Task: estimate the r²SCAN on HSE06 geometries result for a missing germanium atom in alpha-quartz germanium dioxide (charge -1, spin 1/2, about C1 symmetry, nucleus: Ge with 4 O at 1.73 to 1.74 Å, 4.42 Å from the atom with the most spin) (remark: this charge is never the stable one; the sign means little, as η is near 1).
Answer: quadrupole coupling eQVzz/h of ⁷³Ge 7.47 MHz